{"formula": "amorphous In-Ga oxide (In:Ga = 3:1)", "case": "O atom (bonded to 1 In and 2 Ga; 2.74 Å from the defect) at an O vacancy holding one H (charge -1; as H on metal; the missing O was bonded to 1 In and 2 Ga; nearest metals Ga at 1.8 Å, In at 2.0 Å, Ga at 2.7 Å, Ga at 3.0 Å and Ga at 3.5 Å)", "xc": "r²SCAN", "remark": "not checked against measurements; a learned potential made the glass; it may ionize in a larger cell; metals trap two of the electrons, and in HSE06 such forms are almost never as stable as charge +1; without the cell's charged background, about 0.2 eV higher per unit of positive charge; with the core hole its sign may differ", "initial-state contribution to the O 1s binding energy shift from the average over O atoms in the defect-free film [eV]": 0.13, "initial-state ΔBE(O 1s) vs. the same atom without the defect [eV]": 0.00}
{"formula": "amorphous phase of In-Ga-Zn-O with 2:2:1 cation stoichiometry", "case": "O atom (of a hydroxyl; neighbours Ga at 1.96 Å (which has 5 O), In at 2.37 Å (5 O), In at 2.40 Å (6 O); H at 0.976 Å; 0.98 Å from the defect) at interstitial H (charge +1; as a hydroxyl; nearest metals Ga at 2.4 Å, In at 2.6 Å, In at 2.7 Å, In at 3.0 Å and Ga at 3.3 Å)", "xc": "r²SCAN", "remark": "not checked against measurements; a learned potential made the glass; includes a lasting rearrangement of the glass; without the cell's charged background, about 0.2 eV higher per unit of positive charge; with the core hole its sign may differ", "initial-state contribution to the O 1s binding energy shift from the average over O atoms in the defect-free film [eV]": 1.25, "initial-state ΔBE(O 1s) vs. the same atom without the defect [eV]": 1.43}
{"formula": "amorphous phase of In-Ga-Zn-O with 1:3:2 cation stoichiometry", "case": "O atom (of a hydroxyl; neighbours Ga at 1.90 Å (which has 4 O), Ga at 1.96 Å (4 O); H at 0.995 Å; 0.99 Å from the defect) at an O vacancy holding two H (charge +2; as one H on metal and a hydroxyl; the missing O was bonded to 2 In and 1 Ga; nearest metals Ga at 1.9 Å, In at 2.1 Å, In at 2.2 Å, Ga at 3.2 Å and Ga at 3.2 Å)", "xc": "r²SCAN", "remark": "not checked against measurements; a learned potential made the glass; without the cell's charged background, about 0.2 eV higher per unit of positive charge; with the core hole its sign may differ", "initial-state contribution to the O 1s binding energy shift from the average over O atoms in the defect-free film [eV]": 0.91, "initial-state ΔBE(O 1s) vs. the same atom without the defect [eV]": 1.47}
{"formula": "a-InGaZnO4 model prepared by cooling at 270 K/ps", "case": "O atom (bonded to 3 In and 1 Ga; 2.59 Å from the defect) at an O vacancy (charge 0; the missing O was bonded to 2 In, 1 Ga and 1 Zn; nearest metals Zn at 1.8 Å, In at 1.9 Å, In at 2.7 Å, Ga at 3.3 Å and Ga at 3.5 Å)", "xc": "r²SCAN", "remark": "not checked against measurements; a learned potential made the glass; includes a lasting rearrangement of the glass; with the core hole its sign may differ", "initial-state contribution to the O 1s binding energy shift from the average over O atoms in the defect-free film [eV]": -0.20, "initial-state ΔBE(O 1s) vs. the same atom without the defect [eV]": -0.27}
{"formula": "amorphous In-Ga-Zn oxide (In:Ga:Zn = 4:1:1)", "case": "O atom (neighbours Ga at 1.84 Å (which has 4 O), In at 2.08 Å (5 O), In at 2.14 Å (5 O), Zn at 2.32 Å (5 O); 2.85 Å from the defect) at an O vacancy holding two H (charge 0; as two H on metals; the missing O was bonded to 2 In, 1 Ga and 1 Zn; nearest metals Ga at 2.0 Å, In at 2.4 Å, Zn at 2.4 Å, In at 2.5 Å and In at 3.2 Å)", "xc": "r²SCAN", "remark": "not checked against measurements; a learned potential made the glass; with the core hole its sign may differ", "initial-state contribution to the O 1s binding energy shift from the average over O atoms in the defect-free film [eV]": 0.66, "initial-state ΔBE(O 1s) vs. the same atom without the defect [eV]": 0.54}
{"formula": "amorphous phase of In-Ga-Zn-O with 1:4:1 cation stoichiometry", "case": "O atom (bonded to 2 Ga and 1 Zn; 3.19 Å from the defect) at an O vacancy (charge 0; the missing O was bonded to 3 Ga; nearest metals Ga at 1.6 Å, Ga at 1.7 Å, Ga at 2.4 Å, Ga at 2.8 Å and Ga at 3.2 Å)", "xc": "r²SCAN", "remark": "not checked against measurements; a learned potential made the glass; with the core hole its sign may differ", "initial-state contribution to the O 1s binding energy shift from the average over O atoms in the defect-free film [eV]": -0.13, "initial-state ΔBE(O 1s) vs. the same atom without the defect [eV]": -0.29}
{"formula": "amorphous phase of In-Ga-Zn-O with 1:1:4 cation stoichiometry", "case": "O atom (bonded to 1 Ga and 2 Zn; 3.20 Å from the defect) at an O vacancy (charge +2; the missing O was bonded to 2 In and 2 Zn; nearest metals Zn at 2.4 Å, In at 2.4 Å, In at 2.4 Å, Zn at 2.9 Å and Zn at 3.4 Å)", "xc": "r²SCAN", "remark": "not checked against measurements; a learned potential made the glass; without the cell's charged background, about 0.2 eV higher per unit of positive charge; with the core hole its sign may differ", "initial-state contribution to the O 1s binding energy shift from the average over O atoms in the defect-free film [eV]": -0.13, "initial-state ΔBE(O 1s) vs. the same atom without the defect [eV]": -0.02}
{"formula": "amorphous In-Ga-Zn oxide (In:Ga:Zn = 4:2:3)", "case": "O atom (bonded to 2 Ga and 1 Zn; 3.23 Å from the defect) at an O vacancy holding one H (charge +1; as H on metal; the missing O was bonded to 1 In, 1 Ga and 1 Zn; nearest metals Ga at 1.9 Å, Zn at 2.3 Å, In at 2.6 Å, Zn at 3.0 Å and In at 3.5 Å)", "xc": "r²SCAN", "remark": "not checked against measurements; a learned potential made the glass; without the cell's charged background, about 0.2 eV higher per unit of positive charge; with the core hole its sign may differ", "initial-state contribution to the O 1s binding energy shift from the average over O atoms in the defect-free film [eV]": 0.16, "initial-state ΔBE(O 1s) vs. the same atom without the defect [eV]": 0.11}